## La2Pd4GaSb3 [P-4m2]
r²SCAN results
abs(C<sub>Q</sub>) for Ga: 26.4 MHz
highest Ga NQR frequency: 13.2 MHz

## copper(I) arsenide (Cu<sub>3</sub>As) [No. 220]
r²SCAN results
abs(C<sub>Q</sub>) for As: 39.5 MHz
highest As NQR frequency: 19.8 MHz

## PaHgBaCl<sub>6</sub> [No. 163]
r²SCAN+rVV10 results
abs(C<sub>Q</sub>) for Cl: 5.68 MHz
highest Cl NQR frequency: 2.97 MHz

## VNb<sub>2</sub>Si<sub>6</sub> [No. 21]
r²SCAN results
abs(C<sub>Q</sub>) for V: 3.02 MHz
highest V NQR frequency: 0.624 MHz

## Li4AlNbO6 [C2]
r²SCAN results
abs(C<sub>Q</sub>) for Nb: 34.9 MHz
highest Nb NQR frequency: 5.78 MHz

## Mn3Ge [Pm-3n]
r²SCAN results
abs(C<sub>Q</sub>) for Ge: 8.08 MHz
highest Ge NQR frequency: 1.35 MHz

## Ga<sub>2</sub>IrRu [No. 123]
r²SCAN results
abs(C<sub>Q</sub>) for Ga: 0.864 MHz
highest Ga NQR frequency: 0.432 MHz

## InCu<sub>4</sub>Sr<sub>2</sub>Ge<sub>3</sub> [No. 115]
r²SCAN results
abs(C<sub>Q</sub>) for In: 205 MHz
highest In NQR frequency: 34.1 MHz